First-principles data

We ran DFT-r2SCAN on a Ga atom (bonded to 4 O; 2.74 Å from the defect) at interstitial H (charge +1; as a hydroxyl; nearest metals Ga at 2.4 Å, Zn at 2.6 Å, Ga at 2.7 Å, Zn at 2.9 Å and Ga at 3.1 Å) in a-GaZnO (Ga:Zn = 1:1) (remark: not checked against measurements; a learned potential made the glass; without the cell's charged background, about 0.2 eV higher per unit of positive charge; with the core hole its sign may differ) and found that its Ga 1s binding energy shift in the initial-state approximation, relative to the Ga mean in the pristine film is -0.10 eV and its ΔEB(Ga 1s, initial state) with respect to the same site in the defect-free cell is -0.10 eV.

When the reaction I* + H* → HI(g) (recombinative desorption) at two bonded surface atoms (Si-I and Ge-H) on otherwise H-covered Si(110) (1.25 nm² cell) is calculated with HSE06-D3(BJ)//r²SCAN+rVV10 (remark: its k-points omit Γ, so the gap may be too wide; the saddle may be that of another motion), the theoretical E_LUMO − E_HOMO of the thin slab in the TS configuration (surface states counted) is 1.48 eV.

We ran DFT-r2SCAN on Hf on Y's site next to a vacancy of O in cubic Y2O3 (Ia-3) (charge -1, on the Y site with 6 O at 2.25 to 2.33 Å) (remark: the vacancy's electrons may be shared out unevenly) and found that its Bader charge on a single O atom at 2.2 Å from the defect centre is -1.48 e, its Bader charge on a single O atom at 2.3 Å from the defect centre is -1.48 e, its Bader charge on a single O atom at 2.4 Å from the defect centre is -1.45 e, its Bader charge on a single O atom at 2.6 Å from the defect centre is -1.45 e, its Bader charge on a single Y atom at 2.8 Å from the defect centre is 1.61 e and its Bader charge on a single Y atom at 2.9 Å from the defect centre is 2.05 e.

We ran LAK on r²SCAN geometries on an H atom (neighbours Zn at 1.60 Å (which has 4 O), Zn at 1.97 Å (4 O); nearest O at 2.40 and 2.69 Å) at interstitial H (charge -1; as H on metal; nearest metals Zn at 1.6 Å, Zn at 2.0 Å, Zn at 2.4 Å, Ga at 2.5 Å and Ga at 2.9 Å) in a-GaZnO (Ga:Zn = 1:2) (remark: such values missed their lab check, which had only other elements; a learned potential made the glass; usually not the lowest form at this charge; includes a lasting rearrangement of the glass) and found that its electric quadrupole coupling constant C_Q of the ²H nucleus is 0.056 MHz and its EFG tensor asymmetry is 0.30.

When the gas-phase reaction GaMe2(iPr) → GaMe2 + iPr is calculated with a collision-limit estimate on ωB97M-V//PBE0-D3(BJ) (remark: not checked against measurements), the maximum possible log10 k∞ at 400 °C, k∞ in s⁻¹ is -2.1.

We ran HSE06 on r²SCAN geometries on an In atom (bonded to 5 O and 1 H; to 5 O without the defect; 2.00 Å from the defect) at an O vacancy holding two H (charge +2; as one H on metal and a hydroxyl; the missing O was bonded to 2 In and 1 Zn; nearest metals Zn at 1.9 Å, In at 2.0 Å, In at 2.0 Å, In at 3.2 Å and Zn at 3.9 Å) in a-InZnO (In:Zn = 1:2) (remark: such values missed their lab check, which had only other elements; a learned potential made the glass) and found that its ¹¹⁵In NMR quadrupolar coupling parameter C_Q is 165 MHz.

We ran PW6B95-D3(BJ)//ωB97X-D3(BJ) on the reactant complex of the gas-phase protolysis Hf(N(CH3)2)3Cp + N2H4 → Hf(N(CH3)2)3(NH2NH) + CpH (singlet) (remark: not checked against measurements) and found that its relative enthalpy at 298 K (vs. separated reactants) is -39.8 kJ/mol.

When Cr on Ge's site in diamond-cubic Ge (Fd-3m) (at the measured lattice, charge -1, spin 3/2, about C3v symmetry, nucleus: Ge with 4 Ge at 2.43 to 2.45 Å, 6.12 Å from the atom with the most spin, mean of 3 alike) is calculated with PBEsol on HSE06 geometries (remark: may be spin-contaminated; sensitive to the k-mesh), the Voronoi spin population of the atom is 0.005 electrons.

We ran rev-vdW-DF2 on Al(C2H5)(hfac) adsorbed on Al/Cu-terminated η2-CuAl(001) (axes b < c < a) (hfac: hexafluoroacetylacetonate) (remark: this method missed its lab check) and found that its ΔEf (vs. Al(s), CH4(g), H2O(g), HF(g), H2(g)) is 6.51 eV.

We ran DFT-HSE06 on Ga on Al's site next to Zr on Al's site in wurtzite AlN (P63mc) (charge 0, spin 1/2, about Cs symmetry, nucleus: N with 2 Al at 1.86 Å, 1 Ga at 1.92 Å and 1 Zr at 2.20 Å, 2.2 Å from the atom with the most spin) and found that its ¹⁴N isotropic hyperfine coupling constant is -2.92 MHz, its ¹⁴N anisotropic hyperfine constant b (A∥ = a + 2b) is 1.16 MHz, its quadrupolar coupling constant CQ for nitrogen-14 is 0.98 MHz, its asymmetry parameter of the electric-field-gradient (EFG) tensor is 0.82, its Voronoi spin population of the atom is 0.047 electrons and its atomic s spin population ρs (PAW sphere) is -0.001 electrons.

When a single W adatom on a pseudomorphic Ag overlayer two atomic layers thick on W(110) is calculated with r²SCAN+rVV10 (remark: not checked against measurements; a lower site may have been missed; the adatom is metastable, as it's lower once it enters or rearranges the surface; a lower route may have been missed; the added element's arrangement is assumed), the adatom migration barrier for hopping in the most favourable direction is 0.332 eV and the E_exch, barrier for swapping with a top-layer atom is 0.736 eV.

When interstitial Ni at the Ga core of the perfect 60° dislocation in cubic GaAs (F-43m, No. 216) (Burgers vector 1/2⟨110⟩, line along ⟨110⟩, glide plane (111), core structure: glide set, with a 5/7 ring and a single period, one defect per 16.0 Å of line) is calculated with DFT-r2SCAN (remark: this method missed its lab check in Si), the dislocation binding energy for a Fermi level 0.16 eV above the valence band maximum, positive if attractive is 0.84 eV and the dislocation binding energy for a Fermi level 0.72 eV above the valence band maximum, positive if attractive is 0.85 eV.

We ran RPBE + transition-state theory with a kT/h prefactor on an In dangling bond (backed by two P and one O) near the interface of Al2O3 on In-terminated InP(001) (0.4 Å into the InP from interface 2, the lower cation-terminated (001) face of InP against Al2O3, total charge 0, reaction: In-H + H2O → In-OH + H2) (remark: one path at one site in one model; an end point may not be fully relaxed; the path dips below its start; not checked against measurements) and found that its base-10 logarithm of the zero-point-corrected forward rate in s⁻¹ at 125 °C is 5.1 and its base-10 logarithm of the zero-point-corrected forward rate in s⁻¹ at 400 °C is 8.5.

When the reaction Ti(N(CH3)2)3Cp(g) + 2 SiHCl3(g) → TiSi(s) + SiCl4(g) + 4 C2H4(g) + 3 HCN(g) + 2 H2(g) + 2 HCl(g) is calculated with rev-vdW-DF2 (remark: this method missed its lab check, putting depositions too far uphill), the ΔEel for the reaction is 9.61 eV, the ΔG_rxn (200 °C, each gas at 1 bar) is 2.35 eV, the ΔG_rxn (300 °C, each gas at 1 bar) is 1.03 eV and the ΔG_rxn (400 °C, each gas at 1 bar) is -0.28 eV.

We ran DFT (LDA) on a (110) MgO/ZnO superlattice in the rock-salt structure (3 and 1 cation planes in turn, stress-free, space group Pmmm, pseudocubic axes a ≤ b) (remark: the same calculation in PBEsol on the r2SCAN+rVV10 structure missed its lab check) and found that its ε∞ along a is 3.51, its high-frequency dielectric constant along b is 3.51 and its ε∞ along c is 3.60.

We ran PBEsol ΔSCF on r²SCAN+rVV10 geometries on an N atom (in C8H26HfN4; bonded to H, 2 C and Hf; donating an H bond to O; one of 2 alike) of reacted Hf(NMe2)4 (turned into C8H26HfN4 (with H2 from the slab, on O)) on amorphous Ta2O5 surface with OH at an areal density of 4.7 nm⁻² (at a coverage of 0.79/nm²) (remark: not checked against measurements; one small patch, and a learned potential made the glass; the surface is metastable, as it has a lower form; other products may be lower) and found that its shift of the nitrogen 1s binding energy from that of nitrogen bonded to 2 C and one Hf in tetrakis(dimethylamino)hafnium vapour is 1.71 eV.

When the reaction Ni(CO)4* → Ni(CO)3* + CO* on Al/Ni-terminated NiAl(110) precovered with 2.1 CH3CH(CH2)CH3 per nm² (slab area 0.94 × 10⁻¹⁴ cm² per cell) is calculated with harmonic transition-state theory on r²SCAN+rVV10//rev-vdW-DF2 (remark: the same calculation in rev-vdW-DF2 missed its lab check on clean surfaces' barriers; an adsorbed state may be short-lived; no saddle, as the path falls straight to the products; may be too fast, as any rise to the separated fragments isn't counted), the log10 of the forward rate constant in s⁻¹ at 200 °C is 13.0, the log10 of the forward rate constant in s⁻¹ at 300 °C is 13.1 and the log10 of the forward rate constant in s⁻¹ at 400 °C is 13.1.

When pristine hexagonal-phase La2O3(0001) slab after HBr adsorption at 11.6 per nm² (periodic surface cell, 1.20 nm² in area) is calculated with r²SCAN+rVV10 (remark: a rebuilt layer, which a real surface needn't reach), the mean Bader charge before the modification, lifted surface O bonded to 1 H of the added atoms is -1.40 e, the mean net Bader charge after modification, lifted surface O atoms bonded to 1 added H atoms is -1.31 e, the ⟨d(O–La)⟩ before modification (unbroken back bonds, lifted surface O bound to 1 added H) is 2.498 Å and the mean d(O–La) of intact back bonds after modification (lifted surface O bearing 1 added H) is 2.531 Å.

We ran HSE06 ΔSCF on r²SCAN+rVV10 geometries on a surface Ti atom (bonded to 5 O, and to N of the adsorbate; 0.7 Å below the adsorbate-free surface's top heavy atom) beside intact adsorbed NH3 on pristine (101) facet of anatase TiO2 (at a coverage of 0.86/nm²) (remark: its calibration, in a metal, may not carry over; less sure for a transition metal in a compound) and found that its EB(Ti 2p3/2) (adsorbate-free surface E_vac = 0, calibrated to one experimental line) is 463.69 eV.

We ran DFT-r2SCAN on 3C-SiC:O (F-43m, [O] = 1.5×10²¹ cm⁻³, 3.12% of C sites) (periodic array of neutral dopants, at the undoped r2SCAN lattice, second-lowest competing form, site symmetry mm2) (remark: not checked against measurements) and found that its energy with respect to the energetically favoured geometry of site symmetry 3m is 0.35 eV, its mean radius R1 of the first coordination shell of O is 2.033 Å, its smallest interatomic separation between O and its nearest neighbors (NN) is 1.695 Å, its max. O NN distance is 2.371 Å and its off-centre displacement of oxygen is 0.63 Å.

We ran r²SCAN+rVV10 on OH adsorbed on bare Si(111), with adatoms and rest atoms (2×2) (intact molecule, surface coverage 0.65 nm^-2) (remark: the gap nearly closes, so it's sensitive to the cell and method) and found that its substrate deformation energy E_def,sub is 0.38 eV, its E_def(adsorbate) is 0.00 eV, its E_int between the deformed adsorbate and surface is -4.84 eV, its nonlocal dispersion contribution to the adsorption energy is -0.06 eV, its ΔZPE of adsorption is 0.13 eV and its highest adsorbate harmonic frequency is 3819 1/cm.

When the 12 O atoms (those within 4 Å of the defect) at an O vacancy (charge +2; the missing O was bonded to 1 In, 2 Ga and 1 Zn; nearest metals In at 2.0 Å, Ga at 2.3 Å, Zn at 2.4 Å, Ga at 2.4 Å and In at 2.7 Å) in amorphous oxide with a metal composition of In:Ga:Zn = 1:3:2 is calculated with DFT-r2SCAN (remark: not checked against measurements; a learned potential made the glass; includes a lasting rearrangement of the glass; without the cell's charged background, about 0.2 eV higher per unit of positive charge), the mean O 1s binding energy shift in the initial-state approximation, relative to the same atoms without the defect is 0.24 eV.

When a regular O atom (as a self-trapping site) near the interface of amorphous HfO2 on amorphous SiO2 (1.1 Å into the amorphous HfO2 from interface 1, at a site bonded to 2 Hf) is calculated with DFT-HSE06 (remark: one site in one model), the net magnetic moment (spin only) in charge state +1 is 1 μ_B and the Hirshfeld spin population of the most spin-polarized atom, O, charge state +1 is 0.76 μ_B.

When hydrolytic cleavage of the silicon–oxygen bond of the SiO2 model compound Si(OSiH3)F2-OSiH3 by H2O in an aqueous medium (no additional explicit waters, 1 M etchant, associative alternative to the lowest path found) is calculated with PBE0-D3(BJ)/SMD//B3LYP-D4 (remark: this method missed its lab check), the ΔG‡ at 25 °C (maximum rise in G from the reactants or any prior minimum) is 123.8 kJ/mol.

When the removal of one surface atom as SrCl2(g) on tetragonal SrTiO3(001) (SrO termination), clean at the outset, after O→Cl exchange of 0.8 O per nm² with 2 Cl per O removed (periodic surface cell, 1.21 nm² in area) is calculated with r²SCAN+rVV10 (remark: not checked against measurements; an upper bound), the removal energy at the easiest site found, with any ligands taken from the surface is 6.13 eV.

We ran one-shot HSE06 on r²SCAN+rVV10 orbitals and geometries on a free-standing (010) film of 6 cation layers cut from polar orthorhombic (Pca21) ZrO2 (polar axis c, 2×1 cell, bare, doped with 2 La for Zr and 1 O vacancy per 54 Å² cell, dopants in the second cation layer) (remark: not checked against measurements) and found that its energy to incorporate lanthanum from hexagonal La2O3 while expelling monoclinic ZrO2 is -0.131 eV per La.

We ran harmonic transition-state theory on r²SCAN+rVV10//rev-vdW-DF2 on the step IrCl(CO)3* + Si* → Ir(CO)3* + SiCl* on Ir(111) with a preadsorbed Si coverage of 7.8 nm⁻² (slab area 1.03 × 10⁻¹⁴ cm² per cell) (remark: the same calculation in rev-vdW-DF2 missed its lab check on clean surfaces' barriers; a bond is so stretched that an adsorbate may be little more than its pieces; it may split as it lands; the barrier may be far too high, as the path may not begin at the reactant's lowest pose; only an estimate, as no saddle converged; may be too fast, as any rise to the separated fragments isn't counted) and found that its log10 of the forward reaction rate per site in s⁻¹ at unit coverages and 200 °C is 3.5, its log10 of the forward reaction rate per site in s⁻¹ at unit coverages and 300 °C is 5.1 and its log10 of the forward reaction rate per site in s⁻¹ at unit coverages and 400 °C is 6.2.

When an ordered monolayer of the phosphonic acid C11H25O3P (R-PO(OH)2 → RPO3H* + ½ H2, R = undecyl) on Ta(110) (clean surface) is calculated with rev-vdW-DF2 (remark: this kind of calculation missed its lab check), the surface density that minimises the energy per adsorbed molecule (3.72, 4.35 and 5.21 compared) is 3.72 molecules/nm².

We ran r²SCAN on HSE06 geometries on the (Si_N + Al_Si) complex in beta-Si3N4 (charge +1, spin 1/2, on the N site with 3 Si at a mean 1.73 Å, about C1 symmetry, nucleus: Si with 3 N at 1.70 to 1.73 Å and 1 Si at 2.21 Å, 2.21 Å from the atom with the most spin) (remark: this charge is never the stable one) and found that its Voronoi spin population of the atom is 0.030 electrons.

When Si-N bond scission by aqueous HF in Si(NH2)3-NH2 (a model cluster for Si3N4) (2 additional explicit H₂O, etchant at 1 mol L⁻¹, associative reaction path) is calculated with ωB97M-V/SMD//B3LYP-D4 (remark: this method missed its lab check; the change with temperature is unreliable; ωB97M-V's Si-N barriers are far below those from measured etch rates), the ΔG‡ at 80 °C (maximum rise in G from the reactants or any prior minimum) is 13.4 kJ/mol and the decadic logarithm of the Eyring–Polanyi rate per bond in s⁻¹ at 80 °C with etchant at 1 mol dm⁻³ is 10.9.

When an N atom (bonded to 1 Al at 1.83 Å and 3 Ga at 1.96 to 2.06 Å; 2.8 Å from the defect's centre; 1.2 Å into the Al0.25Ga0.75N from the interface at the metal face (0001) of Al0.25Ga0.75N) at a Ga dangling bond (backed by three N) with added F (charge 0; 0.2 Å into the Al0.25Ga0.75N from the interface at the metal face (0001) of Al0.25Ga0.75N) in a stack of SiO2/Al0.25Ga0.75N stack with interfaces on the polar Al0.25Ga0.75N faces is calculated with PBEsol ΔSCF on HSE06 geometries (remark: atoms' shifts narrowly missed their lab check; one small model of the interface), the N 1s core-level shift (CLS) referenced to the same atom in the defect-free cell is 0.37 eV, the ΔEB^initial(N 1s) vs. the same atom without the defect is 0.46 eV and the screening part of the defect-induced N 1s core-level shift (same atom, with vs. without the defect) is -0.09 eV.

We ran DFT-HSE06 on interstitial H near the interface of pseudomorphic Si on Si0.75Ge0.25(001) (in Si0.75Ge0.25, 2.7 Å from interface 1, bonds to 2 Si in charge state +1, to 1 Si in charge state -1) (remark: one site in one model) and found that its net magnetic moment (spin only) in charge state +1 is 0.00 μ_B, its d(H–Si), shortest bond of the H atom, q = +1 is 1.593 Å and its IAO atomic charge of H for the defect in charge state +1 is -0.14 e.